formula & space group & case & theory & remark & result \\
\hline
indium gallium zinc oxide & P2/m & (Sn$_{\mathrm{Ga}}$ + v$_{\mathrm{In}}$) complex, cation-ordered structure, In site coordinated by 6 O, average distance 2.19 Å, total magnetic moment 2 μB for q = +2 and 1 μB for q = +1 & HISS + one-dimensional multiphonon theory with HSE06 coupling & the same atoms are lower as another defect; other routes probably dominate; such values missed their lab check badly, and real capture can be far faster & direct non-radiative multiphonon capture cross-section for electrons at 300 K, defect initially in charge state +2 4.2e-19 cm² \\
beta-Ga2O3 & C2/m & Zr on Ga's site next to a vacancy of Ga, on the Ga site with 4 O neighbours at a mean 1.84 Å and the Ga site with 4 O neighbours at a mean 1.84 Å, net spin 1 μB at charge +1 and 2 μB at charge 0, in a metastable form at charge +1 & DD-r²SCAN & it has rearranged away from the named sites; one charge is never the lowest (negative U); may be a broken-symmetry spin state; the host also self-traps holes; its two charges lie on unlike sites; from an extrapolated curve; such barriers missed their lab check, and real ones can be far lower & classical h⁺ capture barrier (CCD curve crossing, q$_{initial}$ = 0) 0.01 eV; Marcus barrier for valence-band hole capture by the 0 charge state 0.02 eV \\
dissociation of adsorbed N$_{2}$O into adsorbed N$_{2}$ and O on CH$_{2}$CHCHCH$_{2}$-precovered Mo(110) (1.8 CH$_{2}$CHCHCH$_{2}$ per nm²) & - & supercell area of 1.12 nm² & rev-vdW-DF2 & not checked against measurements; the layer rearranges into a higher form than its reference, and a lower one may exist; an adsorbed state may be short-lived; it may split as it lands; the layer has a lower arrangement that the search missed & ΔE$_{rxn}$ (species adsorbed separately) -3.35 eV \\
gas-phase ligand-exchange reaction VOCl$_{3}$ + SiH$_{2}$Cl$_{2}$ → VH(O)Cl$_{2}$ + SiHCl$_{3}$ & - & - & ωB97X-D3(BJ) & - & r(V–H) for the bond formed in the first product 1.59 Å; BO_Mayer(V–H) of the new bond in product 1 0.93; charge on V in the first product from Hirshfeld population analysis 0.46 e; r_Si–Cl (new bond in product 2) 2.03 Å; Mayer's bond order for the new silicon-chlorine bond in the second-listed product 1.22; Hirshfeld charge of the silicon atom in the second product 0.35 e \\
S absorbed interstitially just under the (100) surface of Pd & - & 1.6 S/nm², most stable site at a depth of 2.15–4.3 Å & rev-vdW-DF2 & this method missed its lab check on pure metals & energy of absorption of sulfur with respect to gaseous H$_{2}$S minus H$_{2}$ (negative when exothermic) 0.15 eV; energy relative to adsorbed S 2.71 eV \\
decomposition of Ta(CH$_{3}$)$_{3}$Cl$_{2}$* to Ta(CH$_{3}$)$_{3}$Cl* + Cl* over aluminum-terminated Al$_{3}$Ta(110) with preadsorbed tantalum (17.9 atoms/nm²) & - & supercell area of 1.4 nm² & rev-vdW-DF2 & this method missed its lab check on clean surfaces' barriers; it may split as it lands & activation energy from the adsorbed reactant 0.22 eV \\
amorphous In-Ga-Zn oxide (In:Ga:Zn = 3:2:1) & - & O atom (bonded to 2 In and 1 Ga; 3.84 Å from the defect) at an O vacancy (charge +2; the missing O was bonded to 2 In and 1 Ga; nearest metals Ga at 2.3 Å, In at 2.5 Å, In at 2.6 Å, Zn at 2.9 Å and In at 3.1 Å) & LAK on r²SCAN geometries & such values missed their lab check; a learned potential made the glass & nuclear quadrupole coupling constant C_Q of ¹⁷O 4.46 MHz \\
amorphous ternary oxide containing indium and zinc in a mole ratio of 1 to 1 & - & O atom (bonded to 2 In and 2 Zn; 3.31 Å from the defect) at an O vacancy (charge 0; the missing O was bonded to 1 In and 2 Zn; nearest metals Zn at 1.4 Å, Zn at 1.7 Å, In at 1.9 Å, Zn at 3.4 Å and Zn at 3.5 Å) & LAK on r²SCAN geometries & such values missed their lab check; a learned potential made the glass & nuclear quadrupole coupling constant C_Q of ¹⁷O -1.64 MHz \\
an SnS-type monolayer of Si2SSe (Si and S above, Si and Se below) & - & in a form with the polar displacement along the diagonal, on its own relaxed lattice & r²SCAN+rVV10 & not checked against measurements; the gap closes away from the polar form, so it's sensitive to the k-mesh; the gap closes, so it's sensitive to the k-mesh & total energy minus that of the polar form 285.02 meV per 4-atom cell \\
tetragonal strontium titanium trioxide & I4/mcm & vanadium-on-titanium substitution, charge -1, spin 1, about C1 symmetry, nucleus: V with 6 O at 1.96 to 2.03 Å, part of the defect and with the most spin & DD-PBE0 on HSE06 geometries & some of the distortion may be the host's own & Voronoi spin population of the atom 1.686 electrons \\
HfZrO4 & Pc & N on O's site next to N on O's site, polar orthorhombic phase, Hf and Zr in alternate (001) planes, charge +3, spin 1/2, on the O site with 2 Hf and 1 Zr at a mean 2.11 Å and the O site with 2 Hf and 2 Zr at a mean 2.19 Å, about C1 symmetry, nucleus: O with 1 Hf at 2.01 Å and 2 Zr at 2.05 to 2.13 Å, 2.89 Å from the atom with the most spin & PBEsol on HSE06 geometries & the sign means little, as η is near 1 & C$_{Q}$(¹⁷O) 0.95 MHz \\
amorphous SiO2 with 4.1 OH per nm² & - & C atom (in C8H11O2Si; bonded to H and 2 C; one of 5 alike) of the adsorbed product of the step O-H* + SiPh(OMe)3 → O-SiPh(OMe)2* + MeOH, coverage 0.69 per nm² & r²SCAN ΔSCF on r²SCAN+rVV10 geometries & not checked against measurements; one small patch, and a learned potential made the glass; the surface is metastable, as it has a lower form; the product may have lower forms & core-level C 1s binding-energy shift (relative to C bonded to H and 2 C in gaseous SiPh(OMe)3, a mean over 2 such atoms) -0.31 eV; initial-state part of the C 1s shift (relative to C bonded to H and 2 C in gaseous SiPh(OMe)3, a mean over 2 such atoms) 0.31 eV; final-state (screening) part of the C 1s shift (relative to C bonded to H and 2 C in gaseous SiPh(OMe)3, a mean over 2 such atoms) -0.62 eV \\
Al(C2H5)3 adsorbed on Al/Ir-terminated IrAl(110) precovered with 2.9 PF3 per nm² & - & 1.02 nm² cell & rev-vdW-DF2 & a bond is so stretched that an adsorbate may be little more than its pieces; an adsorbed state may be short-lived; it may split as it lands & net QTAIM charge on the adsorbate 0.41 e; adsorption-induced work function change -0.36 eV; upper end of the adsorbate's harmonic vibrational spectrum 3052 cm^-1 \\
amorphous ZrF$_{4}$ model & - & reaction ZrI* + 3 F* → Zr vacancy + ZrF3I(g) at a top Zr atom (originally bonded to 6 F), 1.39 nm² supercell & rev-vdW-DF2//r²SCAN+rVV10 & not checked against measurements; one site of one small amorphous model & desorption energy of the volatile etch product 2.35 eV \\
rhombohedral diantimony tritelluride & - & point defect Au$_{\mathrm{i}}$ & r²SCAN+rVV10 with HSE06 band edges & an unsure finite-size correction; a lower state may be missing; spin-orbit coupling matters here, and is left out; less sure for a partly filled d or f shell; this method missed its lab check & ε(+1/−1) − E$_{v}$ 0.30 eV; E$_{c}$ − ε(+1/−1) 0.13 eV \\
amorphous indium gallium zinc oxide with an atomic ratio of In:Ga:Zn = 10:1:1 & - & O atom (bonded to 1 In and 3 Zn; 3.78 Å from the defect) at interstitial H (charge +1; as a hydroxyl; nearest metals In at 2.6 Å, Ga at 2.7 Å, In at 2.7 Å, In at 3.3 Å and In at 3.4 Å) & r²SCAN & such values missed their lab check; a learned potential made the glass; includes a lasting rearrangement of the glass & nuclear quadrupole coupling constant C_Q of ¹⁷O -1.78 MHz; quadrupole asymmetry parameter η 0.57 \\
bare GaAs(001)-c(4×4) (β structure) & - & reaction Sb(CH3)3(g) → Sb(CH3)2* + CH3* (dissociative adsorption) at the two atoms of one dimer (bare As and bare As), site: central dimer of a block, cell area: 1.28 nm² & HSE06-D3(BJ)//r²SCAN+rVV10 & r2SCAN+rVV10 missed its lab check on barriers; one fragment hasn't reached its own site; other bonds change too & reverse activation barrier E$_{a}$(rev) 1.72 eV \\
magnesium monoxide & - & (Li$_{\mathrm{Mg}}$ + v$_{\mathrm{O}}$) complex, charge 0, spin 1/2, about C4v symmetry, nucleus: O with 6 Mg at 2.09 to 2.11 Å, 6.33 Å from the atom with the most spin, mean of 4 alike & PBEsol on HSE06 geometries & - & a$_{iso}$(¹⁷O) -1.99 MHz; ¹⁷O dipolar hyperfine coupling T (A∥ = a$_{iso}$ + 2T) -0.13 MHz; C$_{Q}$(¹⁷O) -0.08 MHz; Voronoi spin population of the atom 0.001 electrons \\
W substituting for Al at the (211) twin boundary in θ-CuAl2 & - & one solute atom per 0.74 nm² & r²SCAN & not checked against measurements & effect of solute on work of separation, per solute atom, Rice-Wang (positive = cohesion-enhancing, negative = embrittling), ground-state solute site on either fracture surface 0.66 eV; ΔW$_{sep}$ per unit area with the solute on its preferred fracture surface, at the most stable site 0.14 J m⁻²; free surface segregation energy E$_{seg}$ (bulk CuAl$_{2}$ substitutional reference, solute in its lowest-energy site on either fracture surface, exothermic negative) -0.16 eV \\
amorphous HfO2 with 6.7 OH per nm² & - & surface O atom (bonded to Hf, and to Si of the adsorbate; accepting an H bond from O; 1.0 Å below the adsorbate-free surface's top heavy atom) beside reacted SiI4 (split into I3Si (on O) and I (on Hf)), coverage 0.84 per nm² & PBEsol ΔSCF on r²SCAN+rVV10 geometries & its lab check passed, but had no case like this; one small patch, and a learned potential made the glass; other products may be lower & O 1s core ionization energy (relative to the vacuum level of the surface with no adsorbate, calibrated using one experimental peak) 535.82 eV; ΔBE(O 1s) vs. the substrate peak 1.31 eV \\
clean (110) face of GeO$_{2}$ in the tetragonal rutile structure & - & etch step PF3(g) → F (on 1 Ge) + PF2 (on 1 O) (PF3 breaking its P-F bond), cell area 1.07 nm² & r²SCAN+rVV10 & sensitive to the slab's thickness & slab HOMO energy vs. vacuum before the reaction step -8.28 eV; lowest unoccupied level of the slab relative to the vacuum level before reaction -6.02 eV; outward dipole moment of the cell at the TS relative to the unreacted surface 0.20 e Å \\
Si dangling bond (backed by two C and one N) with added NH2 near the interface of nitrided SiO2 on 4H-SiC(11-20) & - & distance 0.7 Å from interface 1 into 4H-SiC & HSE06 & one site in one model; its depth differs with its charge & net spin polarization N↑ − N↓ in charge state 0 0.00 Bohr magnetons \\
regular Si atom (as a self-trapping site) near the interface of HfO2/nitrided SiO2 on Si(001) & - & 1.2 Å into the amorphous SiO2 from interface 2, the first interface of SiO2 with HfO2, at a site bonded to 4 O & HISS & one site in one model; shallow levels aren't counted & stable charge state throughout the Si band gap 0.00 e \\
alpha-Al2O3 & R-3c & Mg on Al's site next to interstitial H, net spin 1 μB at charge +1 and 0 μB at charge 0, in a metastable form at charge +1 & HSE06 & one charge is never the lowest (negative U); from an extrapolated curve; such values missed their lab check & relaxation energy in charge state +1, from the equilibrium geometry of charge state 0 1.24 eV; Huang–Rhys factor S for relaxation in charge state +1 from the geometry of charge state 0 21 \\